Simulation summary

At the PET-OMat-S (machine-learned potential) level, CuInSnTeSe3 in No. 1 (+1.2% uniaxial strain along [010]) shows a volume of 29.2 Å^3/atom.
At the r²SCAN+rVV10 level, alpha-KrF2 (at 4 GPa) shows a volume of 15.1 Å^3/atom.
At the HSE06 level, MgCd3SeTe3 in No. 156 (-3.6% biaxial strain in the (0001) plane, other dimensions held) shows a calculated Eg of 1.49 eV.
At the r²SCAN+D3(BJ) level, SbSeI in No. 62 (+2.25% biaxial strain in the (001) plane, other dimensions held) shows a mean nearest-neighbour distance of 2.789 Å, a distance from selenium to the closest atom in its first coordination shell of 2.612 Å and a longest Se–neighbour distance in the first coordination sphere of 2.830 Å.
At the PBEsol level, the scandium copper germanide Sc2CuGe3 in No. 187 shows a density of states within about 0.2 eV of the Fermi energy of 0.426 states/eV per atom.
According to TPSSh, Pb5CdSeTe5 in No. 156 (on the lattice of Pb5ZnSeTe5) has a calculated lowest direct bandgap of 1.427 eV.
According to r2SCAN, the magnesium mercury zinc telluride MgHgZn2Te4 in No. 38 (+1% biaxial strain in the (010) plane) has a strain-induced change in total energy of 1.542 meV per atom and a mean biaxial stress (tension positive) of 0.804 GPa.
According to HSE06, the strontium lead tin oxide SrPbSn2O6 in No. 121 (+3% biaxial strain in the (100) plane, other dimensions held) has a threshold energy for strong absorption (10 per micrometer) of 4.521 eV, an optical reflectivity at a wavelength of 589 nm of 12.94 %, an index of refraction at 589 nm of 2.123, an optical extinction coefficient at a wavelength of 589 nm of 0.000, an index of refraction at 193 nm of 2.288 and an optical extinction coefficient at a wavelength of 193 nm of 1.015.